DFT results

With TASK on r2SCAN+rVV10 geometries, we obtain for (111)-oriented polar orthorhombic Hf₀.₅Zr₀.₅O₂ (space group Pca2_1) between short-circuited (0001)-oriented ruthenium electrodes (6 cation planes thick, ordered alloy, hcp Ru strained to fit the film, abrupt single-domain model, polarization counted from cubic fluorite, with 1/2 H added for each outermost cation at its top interface) (remark: not checked against measurements; such voltages were far off in lab checks, mostly with the wrong sign) a built-in voltage (top electron barrier minus bottom, at zero displacement field) of 0.00 V.